We ran PBEsol on rescaled r2SCAN geometries on a pair of substitutional silicon (replacing ruthenium) and interstitial hydrogen atoms in Ru (ruthenium) (P63/mmc, #194) (96-site supercell) (remark: not checked against measurements) and found that its E_bind for the most energetically favourable geometry found (positive if bound) is 0.039 eV.
When the W-C pair (W on Mo's site and interstitial C) in Mo (Im-3m) (108-site supercell, 4.84 Å apart, sharing 1 host neighbour, C beside 6 Mo) is calculated with RPBE on rescaled r2SCAN geometries (remark: not checked against measurements), the binding energy of the complex (positive if association is favoured) is 0.013 eV.
When the Ta_Cu–S_Cu defect pair in Cu (copper) (Fm-3m, #225) (108-site supercell) is calculated with PBEsol on rescaled r2SCAN geometries (remark: the same calculation in r2SCAN missed its lab check on indium's pairs in Cu and Ag; the interaction reaches far, so further shells and periodic images may matter), the E_bind for the most energetically favourable geometry found (positive if bound) is 0.285 eV.
We ran r2SCAN on interstitial H paired with interstitial O in Rh (rhodium) (Fm-3m, #225) (108-site supercell, 3.26 Å apart, sharing 1 host neighbour, H beside 6 Rh, O beside 4 Rh) (remark: not checked against measurements) and found that its binding energy of the complex (positive if association is favoured) is -0.033 eV.